First-principles data

| compound | case | method | remark | result |
|---|---|---|---|---|
| regular Si–O bond, near-interface, SiO<sub>2</sub> on GaN(1-100) | 1.3 Å into the amorphous SiO2 from interface 1, total charge 0, reaction: among the atoms of Si-O + a free H atom, a step that forms O-H | HSE06 + transition-state theory with a kT/h prefactor | one path at one site in one model; a more direct path may be much lower; not checked against measurements | log10 of the zero-point-corrected forward rate per second (at 125 °C) -0.8; log10 of the zero-point-corrected forward rate per second (at 400 °C) 5.0 |
| regular silicon-oxygen bond near the interface of amorphous Hf<sub>0.5</sub>Zr<sub>0.5</sub>O<sub>2</sub> on amorphous SiO<sub>2</sub> | 1.5 Å into the amorphous SiO2 from interface 1, total charge 0, reaction: Si-O + H2 → Si-H + H-O | r2SCAN + transition-state theory with a kT/h prefactor | one path at one site in one model; not checked against measurements | log10 of the zero-point-corrected forward rate per second (at 125 °C) 3.6; log10 of the zero-point-corrected forward rate per second (at 400 °C) 7.6; log10 of the zero-point-corrected reverse rate per second (at 125 °C) 3.9; log10 of the zero-point-corrected reverse rate per second (at 400 °C) 7.8 |
| a C dangling bond (backed by three Si) near the interface of SiO2 on the polar faces of 4H-SiC (model 3) | 0.8 Å into the 4H-SiC from interface 2, the C face, (000-1), of 4H-SiC against SiO2, total charge +1, reaction: C-H + H on an anion → bare C + H2 | HISS + transition-state theory with a kT/h prefactor | one path at one site in one model; an end point may not be fully relaxed; the same calculation in HSE06 missed its lab check | log10 of the zero-point-corrected forward rate per second (at 125 °C) -17.1; log10 of the zero-point-corrected forward rate per second (at 400 °C) -4.6 |
| O_2Ge≡Si• center near the SiO<sub>2</sub>/Ge(001) interface | 1.1 Å into the amorphous SiO2 from interface 2, total charge 0, reaction: Si• + H2 → Si-H + H | RPBE + transition-state theory with a kT/h prefactor | one path at one site in one model; the bonds that change differ from those named; the released atom ends up bonded, not free; an end point may not be fully relaxed; the path dips below its start; the same calculation in HSE06 missed its lab check | log10 of the zero-point-corrected forward rate per second (at 125 °C) -8.2; log10 of the zero-point-corrected forward rate per second (at 400 °C) 0.6 |
| Ge_2Si≡Ge• centre near the interface of SiO<sub>2</sub> on relaxed Si<sub>0.25</sub>Ge<sub>0.75</sub>(001) | 0.5 Å into the Si0.25Ge0.75 from interface 2, total charge 0, reaction: Ge• + H2O → Ge-OH + H | RPBE + transition-state theory with a kT/h prefactor | one path at one site in one model; the released atom ends up bonded, not free; an end point may not be fully relaxed; more than one step, with one saddle converged; not checked against measurements | log10 of the zero-point-corrected forward rate per second (at 125 °C) -9.3; log10 of the zero-point-corrected forward rate per second (at 400 °C) 0.0 |
| interface of SiO<sub>2</sub> on Si<sub>0.5</sub>Ge<sub>0.5</sub>(001) (strained to match Si) with a nearby Si dangling bond whose three back bonds go to Ge, O and Si | 0.7 Å into the Si0.5Ge0.5 from interface 2, total charge -1, reaction: Si-H + H in a bond of the channel → bare Si + H2 | r2SCAN + transition-state theory with a kT/h prefactor | one path at one site in one model; the bonds that change differ from those named; the same calculation in HSE06 missed its lab check | log10 of the zero-point-corrected forward rate per second (at 125 °C) -0.3; log10 of the zero-point-corrected forward rate per second (at 400 °C) 5.3 |